Relaxed structures from a DFT study of an adlayer of MoO3 on Mo(321)

They can include metastable forms and reference structures, such as a clean host or a free molecule. Learned potentials proposed many of the starting structures, and made any amorphous part.

A slab (Mo67O3), relaxed in rev-vdW-DF2 with the first 30 atoms held:
70
Lattice="9.9571 0 0 -1.9914 11.1768 0 0 0 25" pbc="T T F"
Mo 0 0 6
Mo 7.966 1.863 6
Mo 5.974 3.726 6
Mo 3.983 5.588 6
Mo 1.991 7.451 6
Mo 0 9.314 6
Mo 2.987 0.532 6.841
Mo 0.996 2.395 6.841
Mo 8.961 4.258 6.841
Mo 6.97 6.121 6.841
Mo 4.978 7.983 6.841
Mo 2.987 9.846 6.841
Mo 5.974 1.065 7.683
Mo 3.983 2.927 7.683
Mo 1.991 4.79 7.683
Mo 0 6.653 7.683
Mo 7.966 8.516 7.683
Mo 5.974 10.379 7.683
Mo 8.961 1.597 8.525
Mo 6.97 3.46 8.525
Mo 4.978 5.322 8.525
Mo 2.987 7.185 8.525
Mo 0.996 9.048 8.525
Mo -0.996 10.911 8.525
Mo 3.983 0.266 9.366
Mo 1.991 2.129 9.366
Mo 0 3.992 9.366
Mo 7.966 5.854 9.366
Mo 5.974 7.717 9.366
Mo 3.983 9.58 9.366
Mo 6.982 0.801 10.214
Mo 4.998 2.658 10.224
Mo 2.997 4.521 10.183
Mo 1.02 6.39 10.217
Mo -0.972 8.25 10.207
Mo 6.979 10.107 10.21
Mo 0.034 1.315 11.057
Mo 7.991 3.176 11.07
Mo 6.013 5.034 11.085
Mo 4.023 6.889 11.086
Mo 2.052 8.756 11.068
Mo 0.037 10.611 11.058
Mo 2.986 1.846 11.882
Mo 1.008 3.736 11.872
Mo -0.941 5.594 11.885
Mo 7.004 7.429 11.928
Mo 5.008 9.291 11.912
Mo 3.019 11.16 11.92
Mo 8.015 0.507 12.745
Mo 3.968 4.238 12.739
Mo 7.988 9.835 12.741
Mo 2.008 6.102 12.77
Mo 0.013 7.98 12.774
Mo 6.033 2.386 12.861
Mo 0.938 1.1 13.464
Mo 8.993 2.975 13.48
Mo 7.022 4.797 13.524
Mo 3.004 8.526 13.509
Mo 0.963 10.376 13.485
Mo 4.966 6.713 13.621
Mo 3.763 1.487 14.248
Mo 0.036 5.308 14.235
Mo 8.007 7.197 14.215
Mo 5.935 9.113 14.227
Mo 4.006 10.969 14.26
Mo 1.948 3.483 14.368
O 5.682 1.8 14.954
Mo 4.927 3.866 15.027
O 5.828 5.555 15.166
O 3.319 2.879 15.742

A slab (Mo67O3), relaxed in rev-vdW-DF2 with the first 30 atoms held:
70
Lattice="9.9571 0 0 -1.9914 11.1768 0 0 0 25" pbc="T T F"
Mo 0 0 6
Mo 7.966 1.863 6
Mo 5.974 3.726 6
Mo 3.983 5.588 6
Mo 1.991 7.451 6
Mo 0 9.314 6
Mo 2.987 0.532 6.841
Mo 0.996 2.395 6.841
Mo 8.961 4.258 6.841
Mo 6.97 6.121 6.841
Mo 4.978 7.983 6.841
Mo 2.987 9.846 6.841
Mo 5.974 1.065 7.683
Mo 3.983 2.927 7.683
Mo 1.991 4.79 7.683
Mo 0 6.653 7.683
Mo 7.966 8.516 7.683
Mo 5.974 10.379 7.683
Mo 8.961 1.597 8.525
Mo 6.97 3.46 8.525
Mo 4.978 5.322 8.525
Mo 2.987 7.185 8.525
Mo 0.996 9.048 8.525
Mo -0.996 10.911 8.525
Mo 3.983 0.266 9.366
Mo 1.991 2.129 9.366
Mo 0 3.992 9.366
Mo 7.966 5.854 9.366
Mo 5.974 7.717 9.366
Mo 3.983 9.58 9.366
Mo 6.992 0.803 10.214
Mo 4.999 2.66 10.202
Mo 2.999 4.529 10.206
Mo 1.009 6.387 10.222
Mo -0.979 8.242 10.228
Mo 6.976 10.102 10.182
Mo 0.035 1.3 11.073
Mo 8.01 3.165 11.05
Mo 6.007 5.027 11.062
Mo 4.012 6.921 11.087
Mo 2.028 8.762 11.092
Mo 0.044 10.627 11.076
Mo 3.021 1.869 11.899
Mo 1.023 3.686 11.903
Mo -0.965 5.555 11.902
Mo 6.995 7.427 11.918
Mo 5.014 9.313 11.872
Mo 3.046 11.158 11.889
Mo 4.009 4.253 12.74
Mo 7.97 9.845 12.722
Mo 7.983 0.507 12.762
Mo 5.989 2.396 12.781
Mo 2.017 6.043 12.758
Mo 0.005 7.912 12.876
Mo 8.932 2.933 13.486
Mo 6.925 4.781 13.492
Mo 4.923 6.715 13.48
Mo 1.079 10.501 13.495
Mo 0.974 1.1 13.619
Mo 2.914 8.508 13.6
Mo 4 1.655 14.21
Mo 1.953 3.476 14.225
Mo 4.035 10.871 14.213
Mo -0.067 5.249 14.259
Mo 7.919 7.033 14.291
Mo 5.884 9.028 14.343
O 1.023 8.751 14.586
Mo -1.021 9.489 14.98
O 1.979 0.035 15.14
O 7.356 8.575 15.678

A slab (Mo67O3), relaxed in rev-vdW-DF2 with the first 30 atoms held:
70
Lattice="9.9571 0 0 -1.9914 11.1768 0 0 0 25" pbc="T T F"
Mo 0 0 6
Mo 7.966 1.863 6
Mo 5.974 3.726 6
Mo 3.983 5.588 6
Mo 1.991 7.451 6
Mo 0 9.314 6
Mo 2.987 0.532 6.841
Mo 0.996 2.395 6.841
Mo 8.961 4.258 6.841
Mo 6.97 6.121 6.841
Mo 4.978 7.983 6.841
Mo 2.987 9.846 6.841
Mo 5.974 1.065 7.683
Mo 3.983 2.927 7.683
Mo 1.991 4.79 7.683
Mo 0 6.653 7.683
Mo 7.966 8.516 7.683
Mo 5.974 10.379 7.683
Mo 8.961 1.597 8.525
Mo 6.97 3.46 8.525
Mo 4.978 5.322 8.525
Mo 2.987 7.185 8.525
Mo 0.996 9.048 8.525
Mo -0.996 10.911 8.525
Mo 3.983 0.266 9.366
Mo 1.991 2.129 9.366
Mo 0 3.992 9.366
Mo 7.966 5.854 9.366
Mo 5.974 7.717 9.366
Mo 3.983 9.58 9.366
Mo 6.986 0.797 10.224
Mo 5.008 2.663 10.223
Mo 3.009 4.527 10.202
Mo 1.009 6.386 10.212
Mo -0.976 8.236 10.197
Mo 6.975 10.112 10.197
Mo 0.044 1.306 11.06
Mo 8.009 3.15 11.098
Mo 6.027 5.025 11.068
Mo 4.014 6.884 11.062
Mo 2.018 8.77 11.071
Mo 0.047 10.632 11.073
Mo 5.006 0.006 11.877
Mo 3.042 1.861 11.886
Mo 1.033 3.702 11.919
Mo -0.97 5.587 11.897
Mo 6.973 7.418 11.919
Mo 4.965 9.313 11.875
Mo 1.996 6.113 12.743
Mo 7.975 9.793 12.689
Mo 7.983 0.478 12.815
Mo 5.995 2.364 12.775
Mo 3.999 4.241 12.768
Mo 0.002 7.965 12.766
Mo 1.005 1.069 13.527
Mo 6.969 4.804 13.506
Mo 4.921 6.6 13.467
Mo 2.953 8.582 13.466
Mo 0.977 10.404 13.534
Mo 8.943 3.041 13.562
Mo 3.943 1.569 14.211
Mo 2.024 3.489 14.233
Mo -0.01 5.32 14.233
Mo 7.969 7.229 14.315
Mo 5.776 8.903 14.32
Mo 3.965 10.921 14.391
O 9.179 1.318 14.632
Mo 7.492 10.528 15.059
O 7.416 8.583 15.665
O 5.398 10.485 15.653

A slab (Mo67O3), relaxed in rev-vdW-DF2 with the first 30 atoms held:
70
Lattice="9.9571 0 0 -1.9914 11.1768 0 0 0 25" pbc="T T F"
Mo 0 0 6
Mo 7.966 1.863 6
Mo 5.974 3.726 6
Mo 3.983 5.588 6
Mo 1.991 7.451 6
Mo 0 9.314 6
Mo 2.987 0.532 6.841
Mo 0.996 2.395 6.841
Mo 8.961 4.258 6.841
Mo 6.97 6.121 6.841
Mo 4.978 7.983 6.841
Mo 2.987 9.846 6.841
Mo 5.974 1.065 7.683
Mo 3.983 2.927 7.683
Mo 1.991 4.79 7.683
Mo 0 6.653 7.683
Mo 7.966 8.516 7.683
Mo 5.974 10.379 7.683
Mo 8.961 1.597 8.525
Mo 6.97 3.46 8.525
Mo 4.978 5.322 8.525
Mo 2.987 7.185 8.525
Mo 0.996 9.048 8.525
Mo -0.996 10.911 8.525
Mo 3.983 0.266 9.366
Mo 1.991 2.129 9.366
Mo 0 3.992 9.366
Mo 7.966 5.854 9.366
Mo 5.974 7.717 9.366
Mo 3.983 9.58 9.366
Mo 6.984 0.799 10.214
Mo 4.997 2.655 10.214
Mo 3.004 4.514 10.215
Mo 1.02 6.384 10.218
Mo -0.977 8.249 10.219
Mo 6.98 10.102 10.178
Mo 0.037 1.306 11.051
Mo 8.008 3.17 11.069
Mo 6.015 5.033 11.069
Mo 4.022 6.896 11.067
Mo 2.024 8.783 11.083
Mo 0.045 10.643 11.075
Mo 3.029 1.806 11.93
Mo 1.035 3.695 11.911
Mo -0.954 5.563 11.897
Mo 6.999 7.438 11.913
Mo 5.007 9.306 11.861
Mo 3.045 11.162 11.899
Mo 7.981 0.497 12.73
Mo 7.983 9.863 12.727
Mo 5.987 2.392 12.783
Mo 3.997 4.233 12.758
Mo 2.009 6.118 12.769
Mo 0.025 7.966 12.77
Mo 8.912 2.976 13.475
Mo 6.94 4.814 13.49
Mo 4.971 6.68 13.473
Mo 3.038 8.532 13.476
Mo 0.902 1.121 13.627
Mo 1.03 10.341 13.671
Mo 4.02 1.586 14.218
Mo 1.99 3.472 14.215
Mo -0.039 5.325 14.237
Mo 4.052 10.868 14.224
Mo 8.004 7.151 14.26
Mo 5.968 9.036 14.324
Mo -1.182 9.959 15.266
O 0.407 0.543 15.519
O 0.656 9.935 15.579
O 7.444 8.583 15.717

A slab (Mo67O3), relaxed in rev-vdW-DF2 with the first 30 atoms held:
70
Lattice="9.9571 0 0 -1.9914 11.1768 0 0 0 25" pbc="T T F"
Mo 0 0 6
Mo 7.966 1.863 6
Mo 5.974 3.726 6
Mo 3.983 5.588 6
Mo 1.991 7.451 6
Mo 0 9.314 6
Mo 2.987 0.532 6.841
Mo 0.996 2.395 6.841
Mo 8.961 4.258 6.841
Mo 6.97 6.121 6.841
Mo 4.978 7.983 6.841
Mo 2.987 9.846 6.841
Mo 5.974 1.065 7.683
Mo 3.983 2.927 7.683
Mo 1.991 4.79 7.683
Mo 0 6.653 7.683
Mo 7.966 8.516 7.683
Mo 5.974 10.379 7.683
Mo 8.961 1.597 8.525
Mo 6.97 3.46 8.525
Mo 4.978 5.322 8.525
Mo 2.987 7.185 8.525
Mo 0.996 9.048 8.525
Mo -0.996 10.911 8.525
Mo 3.983 0.266 9.366
Mo 1.991 2.129 9.366
Mo 0 3.992 9.366
Mo 7.966 5.854 9.366
Mo 5.974 7.717 9.366
Mo 3.983 9.58 9.366
Mo 6.989 0.796 10.215
Mo 4.998 2.655 10.22
Mo 3.001 4.516 10.217
Mo 1.008 6.379 10.177
Mo -0.973 8.255 10.21
Mo 6.997 10.112 10.213
Mo 0.045 1.305 11.068
Mo 8.005 3.175 11.073
Mo 6.009 5.038 11.066
Mo 4.019 6.894 11.085
Mo 2.036 8.751 11.077
Mo 0.053 10.62 11.061
Mo -0.989 5.587 11.843
Mo 3.019 1.836 11.919
Mo 0.998 3.71 11.898
Mo 7.002 7.444 11.893
Mo 5.016 9.283 11.918
Mo 3.025 11.15 11.901
Mo 1.959 6.085 12.731
Mo 0.02 7.964 12.726
Mo 8 0.533 12.751
Mo 6.005 2.392 12.766
Mo 3.992 4.238 12.783
Mo 7.987 9.86 12.781
Mo 0.975 1.058 13.497
Mo 8.999 2.966 13.478
Mo 6.966 4.82 13.481
Mo 4.945 6.608 13.539
Mo 0.989 10.378 13.492
Mo 2.996 8.561 13.594
Mo 7.942 7.194 14.198
Mo 6.001 9.065 14.21
Mo 3.979 10.931 14.212
Mo 3.996 1.531 14.25
Mo 2.088 3.387 14.329
Mo -0.044 5.436 14.328
O 3.821 7.315 15.187
Mo 2.557 5.871 15.352
O 0.813 6.186 15.922
O 2.8 4.148 16.027

A slab (Mo68O6), relaxed in rev-vdW-DF2 with the first 30 atoms held:
74
Lattice="9.9571 0 0 -1.9914 11.1768 0 0 0 25" pbc="T T F"
Mo 0 0 6
Mo 7.966 1.863 6
Mo 5.974 3.726 6
Mo 3.983 5.588 6
Mo 1.991 7.451 6
Mo 0 9.314 6
Mo 2.987 0.532 6.841
Mo 0.996 2.395 6.841
Mo 8.961 4.258 6.841
Mo 6.97 6.121 6.841
Mo 4.978 7.983 6.841
Mo 2.987 9.846 6.841
Mo 5.974 1.065 7.683
Mo 3.983 2.927 7.683
Mo 1.991 4.79 7.683
Mo 0 6.653 7.683
Mo 7.966 8.516 7.683
Mo 5.974 10.379 7.683
Mo 8.961 1.597 8.525
Mo 6.97 3.46 8.525
Mo 4.978 5.322 8.525
Mo 2.987 7.185 8.525
Mo 0.996 9.048 8.525
Mo -0.996 10.911 8.525
Mo 3.983 0.266 9.366
Mo 1.991 2.129 9.366
Mo 0 3.992 9.366
Mo 7.966 5.854 9.366
Mo 5.974 7.717 9.366
Mo 3.983 9.58 9.366
Mo 6.975 0.796 10.179
Mo 4.98 2.673 10.22
Mo 3.007 4.521 10.23
Mo 1.001 6.385 10.179
Mo -0.995 8.261 10.22
Mo 6.99 10.109 10.23
Mo 8 3.178 11.047
Mo 2.026 8.766 11.048
Mo 0.039 1.313 11.072
Mo 6.003 5.035 11.065
Mo 4.022 6.902 11.072
Mo 0.029 10.623 11.065
Mo 3.025 1.868 11.898
Mo 1.01 3.727 11.929
Mo -0.987 5.585 11.86
Mo 7.008 7.457 11.897
Mo 4.992 9.316 11.929
Mo 2.995 11.174 11.86
Mo 7.97 0.527 12.71
Mo 6.02 2.381 12.713
Mo 1.995 6.115 12.71
Mo 0.044 7.968 12.714
Mo 4.019 4.273 12.938
Mo 8.001 9.862 12.939
Mo 1.04 1.014 13.51
Mo 7.012 4.792 13.495
Mo 5.025 6.603 13.509
Mo 1.037 10.38 13.495
Mo 8.917 2.996 13.583
Mo 2.942 8.585 13.583
Mo 3.991 1.61 14.217
Mo 7.977 7.198 14.218
Mo -0.048 5.469 14.348
Mo 3.935 11.058 14.348
Mo 1.799 3.471 14.386
Mo 5.781 9.061 14.383
O 3.764 3.444 14.934
O 7.747 9.03 14.934
Mo 8.756 0.577 15.011
Mo 2.781 6.166 15.01
O 0.195 2.109 15.081
O 4.178 7.699 15.079
O 1.356 4.992 15.754
O 5.34 10.58 15.754

A slab (Mo68O6), relaxed in rev-vdW-DF2 with the first 30 atoms held:
74
Lattice="9.9571 0 0 -1.9914 11.1768 0 0 0 25" pbc="T T F"
Mo 0 0 6
Mo 7.966 1.863 6
Mo 5.974 3.726 6
Mo 3.983 5.588 6
Mo 1.991 7.451 6
Mo 0 9.314 6
Mo 2.987 0.532 6.841
Mo 0.996 2.395 6.841
Mo 8.961 4.258 6.841
Mo 6.97 6.121 6.841
Mo 4.978 7.983 6.841
Mo 2.987 9.846 6.841
Mo 5.974 1.065 7.683
Mo 3.983 2.927 7.683
Mo 1.991 4.79 7.683
Mo 0 6.653 7.683
Mo 7.966 8.516 7.683
Mo 5.974 10.379 7.683
Mo 8.961 1.597 8.525
Mo 6.97 3.46 8.525
Mo 4.978 5.322 8.525
Mo 2.987 7.185 8.525
Mo 0.996 9.048 8.525
Mo -0.996 10.911 8.525
Mo 3.983 0.266 9.366
Mo 1.991 2.129 9.366
Mo 0 3.992 9.366
Mo 7.966 5.854 9.366
Mo 5.974 7.717 9.366
Mo 3.983 9.58 9.366
Mo 6.985 0.806 10.181
Mo 4.991 2.678 10.208
Mo 3.005 4.535 10.211
Mo 1.003 6.38 10.214
Mo -0.978 8.244 10.215
Mo 6.967 10.116 10.182
Mo 8.002 3.167 11.043
Mo 0.035 1.31 11.09
Mo 6.015 5.044 11.078
Mo 4.021 6.915 11.086
Mo 2.034 8.76 11.073
Mo 0.036 10.635 11.055
Mo 5.027 -0.001 11.833
Mo 3.032 1.872 11.875
Mo 1.028 3.671 11.92
Mo -0.976 5.571 11.917
Mo 6.983 7.457 11.905
Mo 4.99 9.325 11.886
Mo 5.979 2.387 12.721
Mo 2.03 6.04 12.743
Mo 7.967 9.789 12.715
Mo 7.972 0.519 12.754
Mo 3.993 4.263 12.77
Mo 0.032 7.885 12.798
Mo 6.91 4.806 13.441
Mo 4.972 6.748 13.495
Mo 1.096 10.518 13.46
Mo 8.898 3.005 13.605
Mo 2.913 8.508 13.561
Mo 0.975 1.015 13.682
Mo 4.021 1.593 14.225
Mo 1.999 3.406 14.23
Mo 3.928 10.924 14.31
Mo 0.003 5.273 14.35
Mo 7.965 7.193 14.441
Mo 5.912 9.066 14.395
O 0.926 8.772 14.574
Mo -0.917 9.609 14.963
Mo 8.587 0.765 15.291
O 8.415 2.541 15.57
O 0.447 0.265 15.652
O -0.942 6.168 15.733
O 7.379 8.676 15.746
O 5.276 10.6 15.789

A slab (Mo68O6), relaxed in rev-vdW-DF2 with the first 30 atoms held:
74
Lattice="9.9571 0 0 -1.9914 11.1768 0 0 0 25" pbc="T T F"
Mo 0 0 6
Mo 7.966 1.863 6
Mo 5.974 3.726 6
Mo 3.983 5.588 6
Mo 1.991 7.451 6
Mo 0 9.314 6
Mo 2.987 0.532 6.841
Mo 0.996 2.395 6.841
Mo 8.961 4.258 6.841
Mo 6.97 6.121 6.841
Mo 4.978 7.983 6.841
Mo 2.987 9.846 6.841
Mo 5.974 1.065 7.683
Mo 3.983 2.927 7.683
Mo 1.991 4.79 7.683
Mo 0 6.653 7.683
Mo 7.966 8.516 7.683
Mo 5.974 10.379 7.683
Mo 8.961 1.597 8.525
Mo 6.97 3.46 8.525
Mo 4.978 5.322 8.525
Mo 2.987 7.185 8.525
Mo 0.996 9.048 8.525
Mo -0.996 10.911 8.525
Mo 3.983 0.266 9.366
Mo 1.991 2.129 9.366
Mo 0 3.992 9.366
Mo 7.966 5.854 9.366
Mo 5.974 7.717 9.366
Mo 3.983 9.58 9.366
Mo 6.978 0.813 10.215
Mo 4.993 2.658 10.226
Mo 2.988 4.528 10.181
Mo 0.998 6.394 10.22
Mo -0.978 8.244 10.216
Mo 6.972 10.11 10.182
Mo 0.039 10.635 11.047
Mo 0.035 1.312 11.055
Mo 7.985 3.169 11.064
Mo 6.001 5.034 11.074
Mo 4.002 6.92 11.075
Mo 2.036 8.761 11.074
Mo 2.987 1.884 11.921
Mo 0.992 3.711 11.87
Mo -0.969 5.592 11.904
Mo 7 7.436 11.939
Mo 5.016 9.305 11.865
Mo 3.041 11.17 11.892
Mo 8.033 0.504 12.73
Mo 3.971 4.26 12.71
Mo 1.983 6.053 12.737
Mo 8.005 9.836 12.707
Mo 0.024 7.949 12.865
Mo 6.002 2.395 12.957
Mo 1.086 10.459 13.423
Mo 8.989 2.927 13.476
Mo 6.955 4.716 13.518
Mo 0.958 1.077 13.623
Mo 4.896 6.769 13.585
Mo 2.95 8.508 13.6
Mo -0.068 5.286 14.242
Mo 4.044 10.907 14.219
Mo 7.847 7.081 14.338
Mo 5.931 9.15 14.339
Mo 3.8 1.644 14.379
Mo 1.905 3.578 14.365
O 1.006 8.766 14.606
O 5.762 1.533 14.956
Mo 4.734 4.321 15.012
Mo -0.943 9.606 14.998
O 2.216 0.201 15.105
O 6.122 5.839 15.076
O 7.436 8.698 15.68
O 3.314 3.129 15.76

A slab (Mo68O6), relaxed in rev-vdW-DF2 with the first 30 atoms held:
74
Lattice="9.9571 0 0 -1.9914 11.1768 0 0 0 25" pbc="T T F"
Mo 0 0 6
Mo 7.966 1.863 6
Mo 5.974 3.726 6
Mo 3.983 5.588 6
Mo 1.991 7.451 6
Mo 0 9.314 6
Mo 2.987 0.532 6.841
Mo 0.996 2.395 6.841
Mo 8.961 4.258 6.841
Mo 6.97 6.121 6.841
Mo 4.978 7.983 6.841
Mo 2.987 9.846 6.841
Mo 5.974 1.065 7.683
Mo 3.983 2.927 7.683
Mo 1.991 4.79 7.683
Mo 0 6.653 7.683
Mo 7.966 8.516 7.683
Mo 5.974 10.379 7.683
Mo 8.961 1.597 8.525
Mo 6.97 3.46 8.525
Mo 4.978 5.322 8.525
Mo 2.987 7.185 8.525
Mo 0.996 9.048 8.525
Mo -0.996 10.911 8.525
Mo 3.983 0.266 9.366
Mo 1.991 2.129 9.366
Mo 0 3.992 9.366
Mo 7.966 5.854 9.366
Mo 5.974 7.717 9.366
Mo 3.983 9.58 9.366
Mo 6.967 0.804 10.194
Mo 4.987 2.673 10.229
Mo 3.014 4.535 10.218
Mo 1.007 6.396 10.172
Mo -0.985 8.257 10.204
Mo 6.99 10.109 10.185
Mo 8.006 3.18 11.05
Mo 0.046 1.314 11.055
Mo 6.004 5.021 11.114
Mo 4.029 6.894 11.086
Mo 2.018 8.749 11.058
Mo 0.043 10.635 11.062
Mo 3.011 1.873 11.888
Mo 1.031 3.734 11.867
Mo -0.99 5.597 11.881
Mo 7.021 7.469 11.878
Mo 4.971 9.287 11.941
Mo 2.973 11.166 11.878
Mo 7.991 0.48 12.668
Mo 1.964 6.095 12.727
Mo 0 7.969 12.734
Mo 6.026 2.328 12.809
Mo 7.971 9.848 12.751
Mo 4.032 4.224 12.884
Mo 0.968 1.07 13.527
Mo 8.961 2.927 13.506
Mo 5.052 6.689 13.546
Mo 1.003 10.422 13.47
Mo 7.015 4.934 13.573
Mo 2.921 8.491 13.599
Mo 1.8 3.351 14.245
Mo 8.011 7.213 14.25
Mo 6.043 9.139 14.295
Mo 3.779 10.833 14.329
Mo 3.986 1.659 14.399
Mo 0.009 5.41 14.361
O 7.179 3.177 14.606
O 3.701 3.747 14.994
Mo 2.928 5.727 15.038
Mo 7.524 1.219 15.059
O 3.809 7.417 15.175
O 5.449 1.19 15.668
O 1.331 4.727 15.748
O 5.443 10.463 15.658

A slab (Mo69O9), relaxed in rev-vdW-DF2 with the first 30 atoms held:
78
Lattice="9.9571 0 0 -1.9914 11.1768 0 0 0 25" pbc="T T F"
Mo 0 0 6
Mo 7.966 1.863 6
Mo 5.974 3.726 6
Mo 3.983 5.588 6
Mo 1.991 7.451 6
Mo 0 9.314 6
Mo 2.987 0.532 6.841
Mo 0.996 2.395 6.841
Mo 8.961 4.258 6.841
Mo 6.97 6.121 6.841
Mo 4.978 7.983 6.841
Mo 2.987 9.846 6.841
Mo 5.974 1.065 7.683
Mo 3.983 2.927 7.683
Mo 1.991 4.79 7.683
Mo 0 6.653 7.683
Mo 7.966 8.516 7.683
Mo 5.974 10.379 7.683
Mo 8.961 1.597 8.525
Mo 6.97 3.46 8.525
Mo 4.978 5.322 8.525
Mo 2.987 7.185 8.525
Mo 0.996 9.048 8.525
Mo -0.996 10.911 8.525
Mo 3.983 0.266 9.366
Mo 1.991 2.129 9.366
Mo 0 3.992 9.366
Mo 7.966 5.854 9.366
Mo 5.974 7.717 9.366
Mo 3.983 9.58 9.366
Mo 6.981 0.822 10.202
Mo 4.993 2.676 10.207
Mo 2.989 4.531 10.167
Mo 0.99 6.39 10.205
Mo -0.982 8.263 10.207
Mo 6.97 10.125 10.196
Mo 0.047 1.317 11.095
Mo 8.003 3.159 11.066
Mo 6.013 5.034 11.07
Mo 4.002 6.912 11.052
Mo 2.04 8.774 11.064
Mo 0.033 10.639 11.073
Mo 5.026 0.019 11.855
Mo 3.012 1.889 11.867
Mo 0.99 3.707 11.898
Mo -0.971 5.599 11.925
Mo 6.974 7.454 11.887
Mo 4.988 9.311 11.873
Mo 3.948 4.261 12.697
Mo 1.984 6.064 12.707
Mo 0.057 7.966 12.749
Mo 8.029 0.513 12.754
Mo 7.962 9.746 12.766
Mo 6.022 2.383 12.903
Mo 6.993 4.72 13.49
Mo 1.092 10.505 13.481
Mo 1.047 0.995 13.644
Mo 4.907 6.719 13.57
Mo 2.964 8.505 13.562
Mo 8.969 2.992 13.676
Mo 3.91 1.66 14.292
Mo 1.944 3.519 14.347
Mo 0.008 5.483 14.317
Mo 3.996 10.953 14.294
Mo 7.685 7.132 14.396
Mo 5.888 9.115 14.393
O 1.133 8.802 14.577
O 5.801 1.664 14.974
Mo 4.755 4.278 15.002
O 6.131 5.779 15.074
Mo -0.855 9.119 15.075
Mo 8.806 0.623 15.303
O 0.661 0.042 15.55
O -0.56 7.004 15.512
O 8.675 2.388 15.634
O 3.361 3.064 15.728
O 7.25 8.588 15.81
O 5.392 10.598 15.794

A slab (Mo69O9), relaxed in rev-vdW-DF2 with the first 30 atoms held:
78
Lattice="9.9571 0 0 -1.9914 11.1768 0 0 0 25" pbc="T T F"
Mo 0 0 6
Mo 7.966 1.863 6
Mo 5.974 3.726 6
Mo 3.983 5.588 6
Mo 1.991 7.451 6
Mo 0 9.314 6
Mo 2.987 0.532 6.841
Mo 0.996 2.395 6.841
Mo 8.961 4.258 6.841
Mo 6.97 6.121 6.841
Mo 4.978 7.983 6.841
Mo 2.987 9.846 6.841
Mo 5.974 1.065 7.683
Mo 3.983 2.927 7.683
Mo 1.991 4.79 7.683
Mo 0 6.653 7.683
Mo 7.966 8.516 7.683
Mo 5.974 10.379 7.683
Mo 8.961 1.597 8.525
Mo 6.97 3.46 8.525
Mo 4.978 5.322 8.525
Mo 2.987 7.185 8.525
Mo 0.996 9.048 8.525
Mo -0.996 10.911 8.525
Mo 3.983 0.266 9.366
Mo 1.991 2.129 9.366
Mo 0 3.992 9.366
Mo 7.966 5.854 9.366
Mo 5.974 7.717 9.366
Mo 3.983 9.58 9.366
Mo 6.978 0.815 10.199
Mo 4.994 2.672 10.209
Mo 2.989 4.526 10.174
Mo 0.994 6.396 10.203
Mo -0.98 8.26 10.214
Mo 6.974 10.118 10.19
Mo 4.014 6.906 11.031
Mo 0.053 1.318 11.086
Mo 8.01 3.156 11.065
Mo 6.017 5.037 11.062
Mo 2.017 8.788 11.077
Mo 0.041 10.644 11.068
Mo 5.023 0.031 11.848
Mo 3.02 1.849 11.898
Mo 1.016 3.708 11.886
Mo -0.949 5.596 11.902
Mo 6.981 7.448 11.913
Mo 4.982 9.314 11.876
Mo 8.029 0.524 12.738
Mo 3.964 4.26 12.696
Mo 2.012 6.108 12.7
Mo 0.045 8.007 12.792
Mo 7.967 9.787 12.761
Mo 6.024 2.395 12.909
Mo 7.012 4.731 13.484
Mo 3.061 8.52 13.482
Mo 1.041 0.988 13.636
Mo 8.994 3.026 13.641
Mo 4.891 6.707 13.562
Mo 1.13 10.399 13.627
Mo 0.062 5.45 14.233
Mo 3.916 1.678 14.301
Mo 1.965 3.553 14.34
Mo 4.025 10.965 14.292
Mo 7.721 7.137 14.357
Mo 5.93 9.148 14.398
O -0.28 7.43 14.902
O 5.815 1.664 14.987
Mo 4.798 4.306 14.994
O 6.166 5.828 15.058
Mo -1.005 9.448 15.136
Mo 8.733 0.732 15.299
O 0.841 9.896 15.456
O 0.597 0.248 15.632
O 8.62 2.496 15.618
O 3.393 3.103 15.718
O 7.265 8.51 15.816
O 5.406 10.608 15.8

A slab (Mo69O9), relaxed in rev-vdW-DF2 with the first 30 atoms held:
78
Lattice="9.9571 0 0 -1.9914 11.1768 0 0 0 25" pbc="T T F"
Mo 0 0 6
Mo 7.966 1.863 6
Mo 5.974 3.726 6
Mo 3.983 5.588 6
Mo 1.991 7.451 6
Mo 0 9.314 6
Mo 2.987 0.532 6.841
Mo 0.996 2.395 6.841
Mo 8.961 4.258 6.841
Mo 6.97 6.121 6.841
Mo 4.978 7.983 6.841
Mo 2.987 9.846 6.841
Mo 5.974 1.065 7.683
Mo 3.983 2.927 7.683
Mo 1.991 4.79 7.683
Mo 0 6.653 7.683
Mo 7.966 8.516 7.683
Mo 5.974 10.379 7.683
Mo 8.961 1.597 8.525
Mo 6.97 3.46 8.525
Mo 4.978 5.322 8.525
Mo 2.987 7.185 8.525
Mo 0.996 9.048 8.525
Mo -0.996 10.911 8.525
Mo 3.983 0.266 9.366
Mo 1.991 2.129 9.366
Mo 0 3.992 9.366
Mo 7.966 5.854 9.366
Mo 5.974 7.717 9.366
Mo 3.983 9.58 9.366
Mo 6.97 0.803 10.181
Mo 4.993 2.675 10.209
Mo 2.989 4.536 10.176
Mo 1.002 6.399 10.211
Mo -0.984 8.25 10.225
Mo 6.959 10.118 10.196
Mo 0.026 10.624 11.047
Mo 0.024 1.333 11.06
Mo 7.993 3.167 11.064
Mo 6.013 5.045 11.071
Mo 4.018 6.908 11.081
Mo 2.037 8.766 11.069
Mo 5.01 0.014 11.861
Mo 3.024 1.862 11.887
Mo 1.013 3.719 11.868
Mo -0.949 5.557 11.893
Mo 6.99 7.444 11.933
Mo 4.981 9.312 11.908
Mo 7.989 0.524 12.734
Mo 3.972 4.246 12.724
Mo 1.996 6.071 12.748
Mo 7.968 9.852 12.734
Mo 6.043 2.39 12.822
Mo 0.011 7.928 12.84
Mo 1.048 10.388 13.431
Mo 6.991 4.78 13.485
Mo 2.993 8.498 13.548
Mo 0.948 1.105 13.563
Mo 4.949 6.748 13.598
Mo 8.978 2.948 13.684
Mo 3.78 1.496 14.338
Mo 0.026 5.297 14.256
Mo 7.934 7.136 14.311
Mo 4.008 11.011 14.32
Mo 1.966 3.603 14.361
Mo 5.988 9.145 14.392
O 0.83 8.757 14.653
O 5.661 1.94 14.92
Mo 4.89 3.997 15.006
O 2.294 0.278 15.056
O 5.923 5.648 15.137
Mo -0.993 9.782 15.113
Mo 8.759 0.656 15.458
O 8.512 2.442 15.613
O 3.308 2.955 15.739
O 7.491 8.462 15.7
O 5.323 10.545 15.799
O -1.884 10.978 16.423
